Calculated properties

- Zr4Nb2C3N3 (space group P-3m1), +2.4% uniaxial strain along [11-20]: GGA-PBEsol atomic volume 11.9 Å^3/atom
- WC-type HfS (space group #187): DFT-LDA GH 109.2 GPa, E_VRH 272.9 GPa, C11 271.2 GPa, C12 114.0 GPa, C13 135.9 GPa, C33 339.7 GPa
- trigonal Hf2TiN3 (space group #164), -4.5% biaxial strain in the (0001) plane: WC density of states within about 0.2 eV of the Fermi energy 0.320 states/eV per atom
- monoclinic SnSiO4 (space group #4), at 1.5 GPa: GGA-PBE distance from Si to its farthest first-shell neighbor 1.645 Å, ΔV/V -12.14 %
- rutile-type MnF2, +3.6% biaxial strain in the (001) plane: GGA-PBEsol (remark: not the ground state) lattice strain Δd/d0 of the (001) planes -3.179 %
- rhombohedral Pb4S3Se (space group #166), -3% biaxial strain in the (0001) plane: GGA-PBEsol total energy per atom referenced to zero strain 11.87 meV atom⁻¹, average in-plane normal stress (+ tensile, − compressive) -2.392 GPa
- cubic LaSnAlTiO6 (space group #216), -3.6% uniaxial strain along [001]: GGA-PBEsol atomic volume 11.2 Å^3/atom
- FePt2Ni (space group P4/mmm), +3% biaxial strain in the (110) plane: GGA-PBEsol lattice strain Δd/d0 of the (110) planes -1.870 %
- PtSe2, sheet: HSE computed smallest direct gap 2.194 eV
- LiF (space group Fm-3m): MACE-MPA-0+D3(BJ) (machine-learned potential) bulk modulus 73 GPa; vs measured: bulk modulus = 67.1 GPa (NaCl structure, 298 K, adiabatic)
- Ge: r²SCAN bulk modulus 71 GPa; vs measured: bulk modulus = 75.8 GPa
- orthorhombic CSi2O6 (space group #21), at 2 GPa: DFT-LDA computed band-gap energy 5.78 eV